Simulation summary

We ran HSE06 on MgZnNiO3 (P3m1) (remark: the magnetic order is undecided) and found that its largest site-resolved magnetic moment is 1.71 μ_B, its magnetic polarization J is 0.00 T and its energetic preference for ferromagnetism over the lowest-lying alternative ordering is 0.0 meV per magnetic atom.